Calculated properties

A complex of an Y-for-Ti substitution and a Mg-for-Ti substitution (YTi–MgTi) in anatase titanium dioxide (space group I4_1/amd) (charge -1, atom: O with 1 O at 1.49 Å, 1 Mg at 1.98 Å, 1 Ti at 2.02 Å and 1 Y at 2.25 Å, 2.0 Å from the defect) was studied in HSE06 ΔSCF on r2SCAN geometries (remark: such values missed their lab check), where its binding-energy shift of the O 1s photoemission peak from its position in the defect-free material equals 2.47 eV.

Within rev-vdW-DF2, the reaction Mo(PF3)6* → Mo(PF3)5* + PF3* on Si-terminated tetragonal MoSi2(112) precovered with 2.4 Cl per nm² (1.65 nm² cell) is found to have a Mo–P distance in the transition state, breaking bond of 4.06 Å, a rigid-slab imaginary frequency at the first-order saddle point, given as a positive number of 34 cm^-1, a net Bader charge of the adsorbate at the transition state of -0.18 e and a zero-point vibrational energy correction to the forward reaction barrier of -0.05 eV.

Within r2SCAN, Hf,C-codoped wurtzite Al0.75Sc0.25N with 4.17% of the cation sites occupied by Hf and 4.17% of the anion sites by C (zero stress, single Al34Sc12Hf2C2N46 SQS, homogeneous polarization switching via the nonpolar h-BN-like phase) (remark: the same calculation in r2SCAN+rVV10 missed its lab check; real films switch at far lower fields) is found to have a homogeneous-switching coercive field from the path's steepest slope, forward of 15.5 MV/cm and an intrinsic switching field from the maximum slope of the energy path, backward of 16.1 MV/cm.

a single Ag atom adsorbed on Pt(100) was studied in transition-state theory on RPBE with r2SCAN+rVV10's prefactor (remark: the same calculation in r2SCAN+rVV10 missed its lab check on barriers; the prefactor is assumed, and may be tenfold off), where its rate constant k_ex(25 °C) per path for exchange with a surface atom equals 0.13 s⁻¹, its rate constant k_ex(100 °C) per path for exchange with a surface atom equals 60 s⁻¹, its rate constant k_ex(250 °C) per path for exchange with a surface atom equals 66000 s⁻¹ and its rate constant k_ex(400 °C) per path for exchange with a surface atom equals 3.2e+06 s⁻¹.

A vanadium-for-Al substitution in aluminum arsenide (lowest-energy structure taken separately for each charge) was studied in HSE06 (remark: not checked against measurements), where its (1−/0) acceptor level above the valence band equals 1.65 eV, its pressure dependence of the (0/-1) level above E_V, d(E_T − E_V)/dP equals 22 meV/GPa and its pressure coefficient of E_C − ε(0/-1) equals -44 meV/GPa.

An F atom (bonded to C; accepting an H bond from O; one of 3 alike) of intact adsorbed hexafluorobutadiene on OH-terminated m-ZrO2(-111) (4.5 bridging OH nm⁻²) (areal coverage of 0.75 per square nanometer) was studied in PBEsol ΔSCF on r2SCAN+rVV10 geometries (remark: not checked against measurements; less sure, as electrons probably drifted into a level that the hole pulls down), where its E_B(F 1s) minus mean E_B of the 3 F bonded to C in gaseous C4F6 equals -2.64 eV.

A complex of a Zn-for-Ga substitution and a F-for-N substitution (ZnGa–FN) in gallium nitride (charge -1, atom: Zn with 3 N at 1.96 to 1.99 Å and 1 F at 2.08 Å, part of the defect) was studied in r2SCAN ΔSCF (remark: such values missed their lab check, which had only other elements), where its Zn 2p core-level binding energy shift relative to substitutional Zn on the Ga site in charge state -1 equals 0.62 eV, its initial-state contribution to the Zn 2p core-level shift relative to substitutional Zn on the Ga site in charge state -1 equals 0.58 eV and its final-state component of the Zn 2p CLS (vs. Zn_Ga with q = -1) equals 0.04 eV.

Within r2SCAN, F at the coincidence interface of Ru(0001) with Si-terminated 3C-SiC(111) (one solute atom per 0.76 nm², matched at 4:3 surface cells, rotated by 30°, SiC strained by 1.4% and 1.4%) (remark: not checked against measurements; an idealized interface, with no sites tried inside the SiC) is found to have a minimum segregation energy over all sites, relative to a substitutional site in bulk Ru (negative if bound) of -3.04 eV.

Within r2SCAN+rVV10, Sn_5 on clean TaC(100) (no reaction with the surface) (remark: this method missed its lab check; a larger cell may hold a lower, longer shape) is found to have an energy change on going from the flat-lying to the heaped or upright form of 0.63 eV.

a 5-atom Al cluster on hydroxylated monoclinic HfO2(-111), with 2.3 terminal OH and 2.3 bridging OH per nm² (lowest form found, unreacted with the surface) was studied in PBEsol (remark: the same calculation in r2SCAN+rVV10 missed its lab check), where its energy gain per atom on clustering of isolated adatoms (positive if clustering is favourable) equals 0.47 eV, its detachment energy of one atom to an isolated adatom equals 0.63 eV, its E_form per atom (vs. bulk metal) equals 1.04 eV and its average binding energy per atom of the supported cluster, free-atom reference (positive = bound) equals 2.77 eV.

Within r2SCAN+rVV10//rev-vdW-DF2, the reaction SiH3OC(CH3)(CHC(CH3)(O))* → acac* + SiH3* on Ni/Si-terminated NiSi(010) (axes b < a < c) (acac: acetylacetonate) (remark: the same calculation in rev-vdW-DF2 missed its lab check) is found to have an energy of the activated complex relative to the reactant in the gas phase of -2.85 eV.

Within r2SCAN+rVV10, a polar Pca2_1 Hf0.5Zr0.5O2(001) slab between the Ti faces of two TiN(111) electrodes shorted together (8 cation planes thick, ordered alloy, rock-salt TiN strained to fit the film, abrupt single-domain model, polarization counted from cubic fluorite, with W in place of all the outermost cations and 1 O added for each outermost cation at its top interface, at the bottom electrode) (remark: this method missed its lab check; sensitive to spin; includes any change in the interface's bonding) is found to have a change in electron Schottky barrier height on polarization reversal (P away from minus toward the electrode) of 0.70 eV and an effective electrode screening length (λ_eff) of 0.062 Å.

A complex of a Ga-for-Hf substitution and a Ga-for-Hf substitution (GaHf–GaHf) in ordered Hf0.5Zr0.5O2 (space group Pc) (polar orthorhombic phase, Hf and Zr in alternate (001) planes, charge -1, spin 1/2, about C1 symmetry, nucleus: Ga with 4 O at 1.90 to 1.97 Å, part of the defect, 2.7 Å from the atom with the most spin) was studied in DD-PBE0 on HSE06 geometries (remark: this charge is never the stable one; the isotropic part lacks core polarization), where its isotropic hyperfine parameter a(⁶⁹Ga) equals -18.7 MHz and its b(⁶⁹Ga) (axial hf term, A∥ = a + 2b) equals 0.46 MHz.

an intermediate of the gas-phase ligand exchange Rh(EtCp)(CO)2 + AlCl3 → RhCl(CO)2 + Al(EtCp)Cl2 (singlet spin state, old bonds retained alongside the new) was studied in ωB97M-V//ωB97X-D3(BJ) (remark: not checked against measurements), where its 298 K enthalpy referenced to the isolated reactants equals -31.5 kJ mol⁻¹.

Br/Rh(111) with 16.1 Br atoms nm⁻² adsorbed on the originally clean surface (0.75 nm² slab cell) was studied in RPBE//r2SCAN+rVV10 (remark: a rebuilt layer, which a real surface needn't reach; r2SCAN+rVV10 missed its lab check on level shifts; r2SCAN+rVV10's magnetism here may be an artefact), where its φ equals 6.40 eV and its ΔΦ relative to the unmodified surface equals 1.41 eV.

Within RPBE ΔSCF on r2SCAN+rVV10 geometries, a Hf atom (bonded to 4 O, and to Mo of the surface) of intact adsorbed Hf(OtBu)4 on bare Mo(110) (coverage 0.65 per nm²) (remark: its lab check passed, but had no case like this; its calibration, in a metal, may not carry over; less sure for a transition metal in a compound) is found to have a Hf 4f7/2 binding energy (referenced to the Fermi level, calibrated to one measured line) of 15.06 eV.

A Zn atom (neighbours O at 1.95, 1.96 and 2.04 Å; H at 1.68 Å; nearest metal Zn at 2.97 Å; 1.68 Å from the defect) at an O vacancy holding two H (charge +2; as one H on metal and a hydroxyl; the missing O was bonded to 2 In and 2 Zn; nearest metals Zn at 1.8 Å, In at 2.4 Å, In at 2.4 Å, Zn at 2.8 Å and Zn at 3.6 Å) in amorphous oxide of In and Zn in the atomic ratio 1:5 was studied in r2SCAN ΔSCF (remark: not checked against measurements; a learned potential made the glass; without the cell's charged background, about 0.2 eV higher per unit of positive charge), where its Zn 2p core-level shift (CLS) from the mean Zn binding energy in the pristine film equals 0.12 eV.

the reaction SiH3N(CH3)2* → SiH2N(CH3)2* + H* on Si-terminated NiSi2(111) precovered with 5.2 CH2CHCH2 per nm² (1.15 nm² cell) was studied in r2SCAN+rVV10//rev-vdW-DF2 (remark: the same calculation in rev-vdW-DF2 missed its lab check on clean surfaces' barriers; the layer has a lower arrangement that the search missed; the surface itself rearranges; the search may have missed a lower arrangement of the layer; the barrier may be too low, as DFT didn't follow the whole path), where its energy of the activated complex relative to the reactant in the gas phase equals 1.56 eV.

Within r2SCAN, InGaZnO4 (R3m) with W on 4% of the Zn sites (4.9×10²⁰ cm⁻³) (crystal with Ga and Zn in separate layers, periodic array of neutral dopants, at the undoped r2SCAN lattice, site symmetry 3m, no spin-orbit coupling) (remark: the same calculation in HSE06 missed its lab check) is found to have an increase in the optical gap ΔE_g,opt (undoped host, rigid bands, equal electron density) of 1.141 eV, a Drude effective mass of the dopant-free host with as many conduction electrons, modelled with rigid bands of 0.415 m_0 and an unscreened intraband plasma energy ħω_p of the dopant-free host with the Fermi level rigidly shifted to the same electron density of 1.81 eV.

Within r2SCAN+rVV10 on r2SCAN geometries, an interstitial W in OSG (SiCOH) (a quarter of bridging linkages CH2) (charge q = +3, E_F − E_VBM = E_g/2, mean of the per-cell minimum-energy sites) (remark: not checked against measurements; the glass is a bond-switching model) is found to have an incorporation energy with respect to bulk W of 10.84 eV and a solution energy with a gas-phase W atom as reference of 2.49 eV.

Within CCSD(T)//ωB97X-D3(BJ), gaseous TeCl(NMe2) (name: chloro(dimethylamido)tellurium) (remark: not checked against measurements; the ion is at best metastable) is found to have an IE_ad of 7.90 eV.

the second transition state in the aqueous cleavage of the Sn-O bond of Sn(CH3)(OH)2-OSn(OH)2CH3 (a cluster model of a tin-oxo resist) by oxalic acid (3 further explicit waters, etchant at 1 mol/L, a path on which the metal first binds the new group; at this point: Sn-O forms) was studied in B3LYP-D4/C-PCM (remark: the vibrations don't confirm a saddle), where its magnitude of the imaginary vibrational frequency equals 21 cm^-1.

Within PBEsol on r2SCAN+rVV10 geometries, a shorted capacitor of polar (Pca21) HfO2 (001) between VO2-ended SrVO3(001) electrodes (8 cation planes thick, cubic perovskite SrVO3 strained to fit the film, abrupt single-domain model, polarization counted from cubic fluorite) (remark: the same calculation in HSE06 missed its lab check; the electrode is strained by up to 7.2%; an electrode reconstructed; sensitive to spin) is found to have an E_C − E_F at the interface that the polarisation points away from of 2.09 eV, an electron barrier Φ_e at the interface with positive bound polarization charge of 2.91 eV, a p-type Schottky barrier with polarisation pointing away from the interface of 2.33 eV and a p-type SBH (polarization into the interface) of 1.51 eV.

Within RPBE on r2SCAN geometries, vacancy-mediated migration of Ge in cubic RuTi (space group Pm-3m) (replacing titanium, with a titanium-site vacancy as its partner) (remark: not checked against measurements) is found to have a vacancy–solute binding energy, positive for attraction of 0.03 eV.

Within r2SCAN, a Zn atom (bonded to 4 O; 3.98 Å from the defect) at an O vacancy holding two H (charge 0; as two H on metals; the missing O was bonded to 4 Zn; nearest metals Zn at 2.0 Å, Zn at 2.1 Å, Zn at 2.4 Å, Zn at 2.8 Å and Zn at 2.9 Å) in amorphous Ga-Zn oxide (Ga:Zn = 1:5) (remark: not checked against measurements; a learned potential made the glass; includes a lasting rearrangement of the glass; with the core hole its sign may differ) is found to have a Zn 1s binding energy shift in the initial-state approximation, relative to the Zn mean in the pristine film of -0.42 eV and an initial-state ΔBE(Zn 1s) vs. the same atom without the defect of -0.10 eV.

A Co-for-Sn substitution (CoSn) in rutile tin dioxide (space group P4_2/mnm) (N↑ − N↓ equivalent to 1 μB at q = 0 and 2 μB at q = -1, higher-lying local minimum at q = -1) was studied in r2SCAN (remark: a lower electronic state was found), where its mass-weighted atomic displacement between the relaxed 0 and -1 charge states equals 1.39 amu^½ Å and its maximum ionic displacement between the 0 and -1 charge states equals 0.11 Å.

Within LAK on r2SCAN geometries, a Ga atom (neighbours O at 1.82, 1.85, 1.91 and 2.04 Å; nearest metal Ga at 2.98 Å; 4.96 Å from the defect) at an O vacancy holding one H (charge 0; as H on metal; the missing O was bonded to 3 Ga; nearest metals Ga at 1.9 Å, Ga at 1.9 Å, Ga at 2.5 Å, Ga at 3.3 Å and Ga at 3.5 Å) in amorphous oxide of In and Ga in the atomic ratio 1:5 (remark: a learned potential made the glass; this form is never the stable one in HSE06) is found to have an atomic s spin population ρ_s in the PAW sphere of 0.011 electrons, a p-electron spin moment of the atom within its PAW sphere of 0.024 electrons and a local d spin magnetization in the PAW sphere of 0.013 electrons.

Within r2SCAN, a Zn atom (bonded to 4 O; 2.64 Å from the defect) at interstitial H (charge +1; as a hydroxyl; nearest metals Zn at 2.4 Å, Zn at 2.5 Å, Zn at 2.5 Å, In at 2.6 Å and Zn at 2.6 Å) in amorphous oxide of In and Zn in the atomic ratio 1:2 (remark: not checked against measurements; a learned potential made the glass; without the cell's charged background, about 0.2 eV higher per unit of positive charge; with the core hole its sign may differ) is found to have a Zn 1s binding energy shift in the initial-state approximation, relative to the Zn mean in the pristine film of 0.02 eV and an initial-state ΔBE(Zn 1s) vs. the same atom without the defect of 0.12 eV.

Within PBEsol on HSE06 geometries, a substitutional Tc impurity at the Ga site in monoclinic Ga₂O₃ (charge +2, spin 1, on the Ga site with 6 O at a mean 2.00 Å, about C1 symmetry, nucleus: Ga with 4 O at 1.81 to 1.93 Å, 3.4 Å from the atom with the most spin) (remark: the isotropic part lacks core polarization) is found to have an isotropic hyperfine parameter a(⁶⁹Ga) of 35.6 MHz and a b(⁶⁹Ga) (axial hf term, A∥ = a + 2b) of 2.62 MHz.

Sb on Hf's site in HfSiO4 (space group I41/amd) (charge 0, spin 1/2, about D2d symmetry) was studied in PBEsol on HSE06 geometries (remark: this charge is never the stable one), where its total spin-up minus spin-down population of the Hf atoms equals 0.00 electrons, its total spin-up minus spin-down population of the O atoms equals 0.64 electrons, its total spin-up minus spin-down population of the Sb atoms equals 0.32 electrons and its total spin-up minus spin-down population of the Si atoms equals 0.03 electrons.

Within r2SCAN, a Zn atom (bonded to 4 O; 2.84 Å from the defect) at interstitial H (charge -1; as H on metal; nearest metals Zn at 1.7 Å, In at 1.8 Å, Zn at 2.7 Å, Zn at 2.8 Å and Zn at 3.0 Å) in a-In–Ga–Zn–O with cation ratio In:Ga:Zn = 2:1:3 (remark: not checked against measurements; a learned potential made the glass; usually not the lowest form at this charge; includes a lasting rearrangement of the glass; without the cell's charged background, about 0.2 eV higher per unit of positive charge; with the core hole its sign may differ) is found to have a Zn 1s binding energy shift in the initial-state approximation, relative to the Zn mean in the pristine film of -0.05 eV and an initial-state ΔBE(Zn 1s) vs. the same atom without the defect of 0.01 eV.

A W interstitial (W_i) in gallium arsenide (charge +2, spin 1, about C3v symmetry, nucleus: Ga with 4 As at 2.40 to 2.55 Å and 1 W at 2.56 Å, 2.56 Å from the atom with the most spin) was studied in HSE06 (remark: the isotropic part lacks core polarization), where its isotropic hyperfine parameter a(⁶⁹Ga) equals -54.6 MHz and its b(⁶⁹Ga) (axial hf term, A∥ = a + 2b) equals -0.32 MHz.